Formula & Theory & Remark & Log10 of the doping limit per cm³ \\
\hline
Cd-doped GaSe (10^17 cm⁻³) grown at 750 °C with an anion share of 1 & VASP (PBEsol) & in holes, at the solubility limit & 17.78 \\
Ge, doped with 10^19.9 cm⁻³ Ga, grown at 900 °C & HSE (25% exact exchange in Si, 33% in Ge) defect energies with mass action & in holes, at the solubility limit & 20.72 \\
ZnTe, doped with 10^16.9 cm⁻³ P and 10^17 cm⁻³ Cl, grown at 400 °C with anion share 0.3 & VASP (PBEsol with hybrid band edges) & in holes, at the solubility limit & 16.95 \\
SnS, doped with 10^19.08 cm⁻³ Na, grown at 310 °C with anion share 1 & our DFT code (r2SCAN) & in holes, at the solubility limit & 20.12 \\
4H-SiC:Al ([Al] = 10^19.25 cm⁻³, growth temperature 1870 °C, anion share 1) & HSE06 defect energies in mass action & in holes, at the solubility limit & 18.79 \\
P-doped WS2 (10^17 cm⁻³) grown at 900 °C with an anion share of 0 & our DFT code (r2SCAN) & in holes, at the solubility limit & 17.99 \\
Be-doped BAs (10^18.75 cm⁻³) grown at 900 °C with an anion share of 0.5 & VASP (PBEsol with hybrid band edges) & in holes, at the solubility limit & 19.22 \\
SnSe, doped with 10^19.6 cm⁻³ Na, grown at 550 °C with anion share 1 and 10^0 bar of hydrogen & our DFT code (r2SCAN) & in holes, at the solubility limit & 20.47 \\